Computed values

r²SCAN+rVV10 predicts that K<sub>2</sub>Ag<sub>2</sub>Au (Immm) has a crystallographic density D<sub>x</sub> of 5.97 g/cm3, an energy above the lowest-energy combination of other phases of 38 meV per atom, a cohesive energy of 2.48 eV/atom and a DOS(E<sub>F</sub>) of 0.23 per eV per atom.
r²SCAN predicts that Ca<sub>2</sub>HgSn (Fm-3m) has a bulk modulus B of 40 GPa.
r²SCAN+rVV10 gives LiBiTe<sub>2</sub> (Fdd2) a frequency of the lowest-lying optical mode of 37 cm-1 and a highest phonon frequency at Γ with the non-analytical term correction of 225 cm-1.
r²SCAN predicts that Sc<sub>3</sub>RuN(310) (Pm-3m) (remark: perhaps lowered by a distortion) has a surface energy per unit area of 1.48 J/m2.
r²SCAN gives Ni<sub>6</sub>GeSi (Fm-3m) a V/N of 10.7 Å³/atom.
r²SCAN+rVV10 predicts that Cs2S2O5 (P21/m) has a magnetic moment of 0.00 Bohr magnetons per atom.
HSE06 gives Ba<sub>2</sub>Te<sub>7</sub>O<sub>16</sub> (P2) a V/N of 20.4 Å³/atom.
HSE06 predicts that BaLa2MnSeS4 (I4/mcm) (wavelength: 193) has a HSE06 refractive index at 193 nm of 2.25 and a Δn at 193 nm (HSE06 bands) of 0.370.
r²SCAN predicts that Ge<sub>4</sub>Se (Immm) has a formation energy per atom of -0.07 eV/atom.
r²SCAN predicts that CsZnAl<sub>2</sub>As<sub>3</sub> (P4<sub>2</sub>/mmc) has a bulk modulus B of 55 GPa.
r²SCAN+rVV10 gives Mg<sub>3</sub>TeSe<sub>2</sub> (Cc) a r2SCAN Boltzmann-transport lattice thermal conductivity κ<sub>l</sub> along the best-conducting direction at 300 K of 10.27 W/m·K.
r²SCAN, from the optical spectrum gives MgGaAl4 (Cmcm) an intraband plasma energy ħω_p of 8.33 eV.
r²SCAN predicts that La<sub>4</sub>Sn<sub>3</sub>(411) (I-43d) has a surface energy per unit area of 0.98 J/m2.
r²SCAN+rVV10 gives NaSrP (P-62m) a bulk modulus B of 42 GPa.
HSE06 predicts that CuGaSi2As4 (I-42m) has a formation energy per atom of -0.18 eV/atom.
HSE06 with spin-orbit coupling where it matters, over all directions gives SiP (R-3c) (carriers: electrons) an electron effective mass of 0.37 m_e.
r²SCAN predicts that Nb<sub>5</sub>Si<sub>3</sub>(102) (I4/mcm) has a surface energy per unit area of 2.55 J/m2.
r²SCAN predicts that niccolite (NiAs) has a crystallographic density D<sub>x</sub> of 7.87 g/cm3, an energy above the lowest-energy combination of other phases of 8 meV per atom, a cohesive energy of 4.05 eV/atom and a DOS(E<sub>F</sub>) of 0.46 per eV per atom. Measurements on it find a density of 7.78 g/cm³ (nickeline, specific gravity).
r²SCAN+U predicts that Tl2Ni2O7 (Imma) has a formation energy per atom of -0.75 eV/atom.
r²SCAN predicts that In6Se7 (R-3m) has a crystallographic density D<sub>x</sub> of 6.14 g/cm3, an energy above the lowest-energy combination of other phases of 81 meV per atom, a cohesive energy of 3.07 eV/atom and a DOS(E<sub>F</sub>) of 0.14 per eV per atom.
r²SCAN predicts that CsGeBi(100) (C222<sub>1</sub>) has an ionization potential (IP) of 3.27 eV.
r²SCAN predicts that ZnIn<sub>2</sub>As<sub>2</sub>Br<sub>2</sub> (Pmn2<sub>1</sub>) has a smallest principal effective mass of holes of 0.35 m_e, an effective hole mass m<sub>h</sub>* along the direction of largest mass of 9.03 m_e, a density of states effective mass of holes m<sub>dh</sub> of 1.11 m_e, a separation ΔE between the top valence band and the next lower band at the hole band edge of 0.09 eV, a closest approach in energy of the top valence band to the next lower band around the VBM of 0.00 eV and an energy separation between the VBM and the opposite-spin valence band edge of 0.00 eV.
r²SCAN predicts that Pt<sub>5</sub>Si<sub>3</sub> (Fmmm) has a formation energy per atom of -0.67 eV/atom.
r²SCANh predicts that OF<sub>2</sub> (Aea2) has a calculated band gap of 5.19 eV.
r²SCAN gives La3Sc3Sb5Te (P3m1) a magnetic moment of 0.00 Bohr magnetons per atom.
r²SCAN predicts that La<sub>4</sub>Mg (I4/mmm) has a crystallographic density D<sub>x</sub> of 5.37 g/cm3, an energy above the lowest-energy combination of other phases of -14 meV per atom, a cohesive energy of 3.55 eV/atom and a DOS(E<sub>F</sub>) of 0.90 per eV per atom.
G0W0 from r²SCAN gives AlSbO<sub>4</sub> (I4<sub>1</sub>md) a calculated E<sub>g</sub> (G0W0, target gap for shifting the spectrum) of 4.49 eV and a calculated electronic energy gap E<sub>g</sub> in the G0W0 approximation of 4.49 eV.
Boltzmann equation in the hybrid HSE06 gives CsNbO<sub>3</sub> (R-3) (temperature: 300) an average lattice thermal conductivity at 300 K (HSE06) of 1.96 W/m·K, a smallest eigenvalue of κ<sub>lat</sub> (HSE06, phonon BTE, T = 300 K) of 0.63 W/m·K, a ratio of largest to smallest principal lattice thermal conductivity at 300 K from the phonon Boltzmann equation at the HSE06 level of 4.16, a HSE06 mean relative line width of the phonon modes at 300 K from the Peierls-Boltzmann equation of 4.18 % and a relative coherence contribution to the lattice thermal conductivity at 300 K (BTE, HSE06) of 16.01 %.
r²SCAN+rVV10 with the gap of HSE06, with independent particles predicts that CaGe<sub>4</sub>Se<sub>5</sub> (P1) has an optical constant k of the film at 365 nm of 2.86 and a film RI at 365 nm of 3.34.
optB86b-vdW predicts that zinc-blende CuCl (F-43m) has a magnetic moment of 0.00 Bohr magnetons per atom.
r²SCAN predicts that NaBa<sub>3</sub>Pd<sub>3</sub>Si<sub>20</sub> (Pm-3n) has a V/N of 20.4 Å³/atom.
r²SCAN predicts that Mn<sub>2</sub>CoB (Pnma) has a magnetic moment of 0.31 Bohr magnetons per atom.